triclinic Bi2O3 (space group P-1, #2) (ion: O, by: vacancy, directions: 1) was studied in r2SCAN (on a learned potential's structures, which DFT didn't relax again where its forces were small, with any size correction from that potential's own relaxations), where its migration barrier for O by vacancies along the easiest path equals 0.74 eV.